We ran DFT-PBEsol on the band of the Si-O stretch of OH bonded to Hf and Si (one mode per cell) at the reacting site after the step Hf-O-H* + InMe3 → Hf-O-InMe2* + CH4 (earlier: HfCl4 binds at O-H and loses Cl as HCl, then H2O replaces the grafted group's Cl with OH, releasing HCl (three times)) on alpha-cristobalite SiO2 (101) surface carrying 4.9 × 10¹⁴ single silanols/cm² (lateral cell size 1.6 nm²) (remark: not checked against measurements; noisy force constants; the product may have lower forms) and found that its infrared intensity (per cell, field normal to the surface) is 33 km/mol.